First-principles data

When the reaction N-H* + Ru(EtCp)2 → N-Ru(EtCp)* + EtCpH (Ru(EtCp)2 = bis(ethylcyclopentadienyl)ruthenium) at a full inhibitor layer of trichloro(propyl)silane (bound by Si(nPr)Cl3 + H* → SiC3H7Cl2* + HCl; 2.6 per nm²) on amorphous Si<sub>3</sub>N<sub>4</sub>, surface groups: 4.3 NH<sub>2</sub>/nm² + 4.3 NH/nm² (at a gas pressure of 10 Pa, in a 1.16 nm² simulation cell) is calculated with transition-state theory on rev-vdW-DF2//r2SCAN+rVV10 (remark: not checked against measurements; a higher saddle may lie on the way; its edge-sharing tetrahedra may be unusually reactive; one patch of a glass that a learned potential made; the slab has a lower form; with estimated vibrations), the log10 of the net rate per site in s⁻¹, ignoring competing reactions (150 °C) is -40.6, the log10 of the net rate per site in s⁻¹, ignoring competing reactions (250 °C) is -33.1 and the log10 of the net rate per site in s⁻¹, ignoring competing reactions (350 °C) is -28.0. When the reaction C6H12BO3* + H* → C6H13BO3 at a full inhibitor layer of pinacolborane (bound by HBpin + H* → BC6H12O2* + H2; 3.3 per nm²) on amorphous HfO<sub>2</sub> with 6.7 OH/nm² (in-plane cell area 1.19 nm²) is calculated with transition-state theory on ωB97M-V//r2SCAN+rVV10 (remark: r2SCAN+rVV10 missed its lab check on layers' densities and losses; one patch of a glass that a learned potential made; the loss may only thin the layer), the log10 of the net rate per site in s⁻¹, ignoring competing reactions (150 °C) is -9.4, the log10 of the net rate per site in s⁻¹, ignoring competing reactions (250 °C) is -4.1, the log10 of the net rate per site in s⁻¹, ignoring competing reactions (350 °C) is -0.5 and the log10 of the net rate per site in s⁻¹, ignoring competing reactions (450 °C) is 2.0. When the reaction Hf(OiPr)4 → Hf(OiPr)3* + OiPr* (Hf(OiPr)4 = tetraisopropoxohafnium) at a full inhibitor layer of acetylacetone (enol) (bound by Hacac → C5H7O2* + ½ H2; 2.7 per nm²), less one molecule per cell, on clean W(110) surface (at a gas pressure of 10 Pa, in a 1.48 nm² simulation cell) is calculated with transition-state theory on optB88-vdW//r2SCAN+rVV10 (remark: not checked against measurements; a higher saddle may lie on the way; from a constrained structure, not a true saddle; the product can fall back, so it assumes a further step that takes 1 s; with estimated vibrations), the log10 of the net rate per site in s⁻¹, ignoring competing reactions (150 °C) is -1.0, the log10 of the net rate per site in s⁻¹, ignoring competing reactions (250 °C) is -4.4 and the log10 of the net rate per site in s⁻¹, ignoring competing reactions (350 °C) is -6.7. We ran transition-state theory on HSE06-D3(BJ)//r2SCAN+rVV10 on the reaction [C4H9O3P]H* + Hf(NEtMe)4 → [C4H9O3P]Hf(NEtMe)3* + HNEtMe (Hf(NEtMe)4 = tetrakis(ethylmethylamido)hafnium) at a full inhibitor layer of butylphosphonic acid (bound by BuPO3H2 + OH* → PC4H10O3* + H2O; 3.4 per nm²) on amorphous SiO2 with 4.1 OH per nm² (1.45 nm² cell, gas at 10 Pa) (remark: not checked against measurements; a chelated product may be lower; from a constrained structure, not a true saddle; one patch of a glass that a learned potential made; the slab has a lower form; the top may be a constrained point on the way into the layer; with estimated vibrations) and found that its log10 of the net rate per site in s⁻¹, ignoring competing reactions (150 °C) is -6.4, its log10 of the net rate per site in s⁻¹, ignoring competing reactions (250 °C) is -6.6 and its log10 of the net rate per site in s⁻¹, ignoring competing reactions (350 °C) is -6.7. When the reaction O-H* + MoO2Cl2 → O-MoO2Cl* + HCl at a full inhibitor layer of pyrrole (bound by pyrrole + OH* → C4H4N* + H2O; 2.7 per nm²) on amorphous Al<sub>2</sub>O<sub>3</sub> with 7.2 OH/nm² (at a gas pressure of 10 Pa, in a 1.11 nm² simulation cell) is calculated with transition-state theory on r2SCAN+rVV10 (remark: not checked against measurements; one patch of a glass that a learned potential made; the slab has a lower form; with estimated vibrations), the log10 of the net rate per site in s⁻¹, ignoring competing reactions (250 °C) is -1.6, the log10 of the net rate per site in s⁻¹, ignoring competing reactions (400 °C) is -1.4 and the log10 of the net rate per site in s⁻¹, ignoring competing reactions (550 °C) is -1.2. We ran transition-state theory on r2SCAN+rVV10 on the reaction Si(nBu)(OH)3 → C4H11O3Si* + H* (by C-H scission; Si(nBu)(OH)3 = butyltrihydroxysilane) on clean Ru(0001) surface (at a gas pressure of 10 Pa, in a 1.01 nm² simulation cell) (remark: this method missed its lab check on sticking probabilities; assumes that the H is carried off; crowded by its periodic images; with estimated vibrations) and found that its log10 of the net rate per site in s⁻¹, ignoring competing reactions (150 °C) is 4.3, its log10 of the net rate per site in s⁻¹, ignoring competing reactions (250 °C) is 4.3, its log10 of the net rate per site in s⁻¹, ignoring competing reactions (350 °C) is 4.3 and its log10 of the net rate per site in s⁻¹, ignoring competing reactions (450 °C) is 4.2. We ran transition-state theory on rev-vdW-DF2//r2SCAN+rVV10 on the reaction [C4H10O3P]* + Ru(tmm)(CO)3 → [C4H10O3P]Ru(tmm)(CO)2* + CO (Ru(tmm)(CO)3 = tricarbonyl(trimethylenemethane)ruthenium) at a full inhibitor layer of butylphosphonic acid (bound by BuPO3H2 → PC4H10O3* + ½ H2; 5.4 per nm²), less one molecule per cell, on clean Cu(111) surface (at a gas pressure of 10 Pa, in a 1.48 nm² simulation cell) (remark: not checked against measurements; from a constrained structure, not a true saddle; the products lie above the transition state; the reference layer relaxed to a lower form; the top may be a constrained point on the way into the layer; with estimated vibrations) and found that its log10 of the net rate per site in s⁻¹, ignoring competing reactions (150 °C) is -40.1, its log10 of the net rate per site in s⁻¹, ignoring competing reactions (250 °C) is -32.4 and its log10 of the net rate per site in s⁻¹, ignoring competing reactions (350 °C) is -27.1. We ran transition-state theory on r2SCAN+rVV10 on the reaction Ru(tmm)(CO)3 → Ru(tmm)(CO)2* + CO (Ru(tmm)(CO)3 = tricarbonyl(trimethylenemethane)ruthenium) at a full inhibitor layer of butylphosphonic acid (bound by BuPO3H2 + OH* → PC4H10O3* + H2O; 4.5 per nm²) on hydroxylated ZrO<sub>2</sub>(-111) in the monoclinic phase, with 4.5 bridging OH/nm² (at a gas pressure of 10 Pa, in a 1.33 nm² simulation cell) (remark: not checked against measurements; a surface atom is drawn up, over an unknown barrier; from a constrained structure, not a true saddle; the final products' energy is unknown; the reference layer relaxed to a lower form; with estimated vibrations) and found that its log10 of the net rate per site in s⁻¹, ignoring competing reactions (150 °C) is -94.9, its log10 of the net rate per site in s⁻¹, ignoring competing reactions (250 °C) is -76.9 and its log10 of the net rate per site in s⁻¹, ignoring competing reactions (350 °C) is -64.7. We ran transition-state theory on rev-vdW-DF2//r2SCAN+rVV10 on the reaction [C4H12NSi]* + Mo(NMe2)4 → NMe2* + [C4H12NSi]Mo(NMe2)3* (Mo(NMe2)4 = tetrakis(dimethylamido)molybdenum) at a full inhibitor layer of bis(dimethylamino)dimethylsilane (bound by SiMe2(NMe2)2 → SiC4H12N* + C2H6N*; 1.1 per nm²) on bare TiN(100) (1.78 nm² cell, gas at 10 Pa) (remark: not checked against measurements; a higher saddle may lie on the way; from a constrained structure, not a true saddle; its electronic state is in doubt; with estimated vibrations) and found that its log10 of the net rate per site in s⁻¹, ignoring competing reactions (150 °C) is -49.6, its log10 of the net rate per site in s⁻¹, ignoring competing reactions (250 °C) is -41.4 and its log10 of the net rate per site in s⁻¹, ignoring competing reactions (350 °C) is -35.8. We ran transition-state theory on rev-vdW-DF2//r2SCAN+rVV10 on the reaction Mo(CO)6 → Mo(CO)5* + CO* at a full inhibitor layer of methanesulfonic acid (bound by MeSO3H → CH3SO3* + ½ H2; 5.9 per nm²), less one molecule per cell, on clean Mo(110) surface (at a gas pressure of 10 Pa, in a 1.54 nm² simulation cell) (remark: not checked against measurements; a by-product's leaving isn't counted; an unconfirmed saddle; the product can fall back, so it assumes a further step that takes 1 s; the reference layer relaxed to a lower form; with estimated vibrations) and found that its log10 of the net rate per site in s⁻¹, ignoring competing reactions (150 °C) is -18.5, its log10 of the net rate per site in s⁻¹, ignoring competing reactions (250 °C) is -17.9 and its log10 of the net rate per site in s⁻¹, ignoring competing reactions (350 °C) is -17.4.